* AuCu2Zn, (110) film, about 9 Å thick ({101} on the underlying tetragonal axes): r²SCAN work function 4.89 eV
* CdNaPS₄ (I4̄, No. 82), (100) slab, thickness t = 9.6 Å: HSEsol electron affinity 3.02 eV
* Ca3InN3 (Cmcm), (001) surface, 5.0 Å film: SevenNet-l3i5 (machine-learned potential) surface energy 0.49 J/m²
* As₂SO (P1̄, No. 2): SCAN+rVV10 (remark: doubtful: the cell and its end members may not have kept one structure) energy of mixing from AsS and AsO in the C2/m structure 31.53 meV/atom
* CdGaSbTe (R3m), (11-20) surface, 8.8 Å film: TASK ionization energy 5.13 eV
* Mo₅Ta₃ (P4/mmm, No. 123), neutral Ta vacancy (V_Ta) (site 2 of 2), 32-atom simulation cell: HSE density of states within about 0.4 eV of the Fermi level 0.560 states/eV per atom
* AgAuBaGe₂ (I4̄m2, No. 119), (100) slab, thickness t = 4.6 Å: r²SCAN surface energy 0.75 J/m²
* Pb₇S₂Te₅ (P1̄, No. 2), Sb atom occupying a Pb lattice site (Sb_Pb) (next to 6 Te), 1-in-14 replacement: OFR2 (remark: doubtful: it includes the strain energy of another functional's geometry) substitution energy 1.35 eV
* TiV4Pt5 (P4/mmm), (110) surface, 3.8 Å film: GGA-PBEsol surface energy 2.67 J/m²
* Sn₃Ag₈ (C2/m, No. 12), (100) slab, thickness t = 13.6 Å: LDA computed band gap 0.00 eV
* Pd2Ag7 (P-31m), Au substituting for Ag (next to 10 Ag and 2 Pd), 1 in 21: r²SCAN (remark: doubtful) density of states within about 0.4 eV of the Fermi level 0.332 states/eV per atom
* Sc3SnCN (P-3m1), neutral Sc vacancy (next to 6 N), 36-atom cell, from the pure elements: HSE (remark: doubtful: it includes the strain energy of another functional's geometry) formation energy 3.76 eV
* Ba3Fe2InO9 (P-3m1), Cu substituting for Fe, 1 in 4: HISS density of states within about 0.4 eV of the Fermi level 0.117 states/eV per atom, spin polarisation near the Fermi level 33.45 %, net spin moment of the cell 11 μB, largest spin moment on one atom 3.290 μB
* NbLu₂LaO₇ (Cmcm, No. 63): HSE (remark: doubtful: the cell and its end members may not have kept one structure) energy of mixing from La3NbO7 and Lu3NbO7 in the Cmcm structure -38.94 meV/atom
* Ag₄Pt₄ScY₃ (Cm, No. 8): r²SCAN density of states within about 0.4 eV of the Fermi level 0.456 states/eV per atom, energy of mixing from YPtAg and ScPtAg in the Cmcm structure 10.20 meV/atom
* V15Pt (Pm-3m), neutral Pt-on-V antisite (site 1 of 4), 32-atom cell, V-rich: GGA-PBEsol formation energy 0.83 eV
* NiLaGe (P6₃/mmc, No. 194), neutral La vacancy (V_La), 24 atoms per supercell, pure elements as reference: r²SCAN formation energy 4.62 eV
* SrPtTeO6 (P312): TM (remark: doubtful: it includes the strain energy of another functional's geometry) formation energy -1.54 eV per atom
* GaAu₂La₂ (P4/mbm, No. 127), (100) slab, thickness t = 7.9 Å: HSE (remark: doubtful) density of states within about 0.2 eV of the Fermi level 0.701 states/eV per atom
* Pd2Au3In8 (Cmmm), (100) surface, 9.2 Å film: N12 density of states within about 0.2 eV of the Fermi level 0.421 states/eV per atom
* Sr₃SSe₂ (Immm, No. 71), neutral Se on the S site (Se_S), 30 atoms per supercell, pure elements as reference: r²SCAN formation energy 0.17 eV
* InTi₂S (R3m, No. 160): PET-OMAD-S (machine-learned potential) bulk modulus 103 GPa
* Mo₂SSe₂Te, As atom occupying a Se lattice site (As_Se) (site 2 of 2) in a sheet, 1-in-12 replacement: r²SCAN substitution energy 1.76 eV
* Co₃FeYB (P6/mmm, No. 191), C atom occupying a B lattice site (C_B), 1-in-6 replacement: GGA-PBEsol density of states within about 0.4 eV of the Fermi level 0.895 states/eV per atom, spin polarisation near the Fermi level -27.71 %, net spin moment of the cell 24.65 μB, largest spin moment on one atom 2.550 μB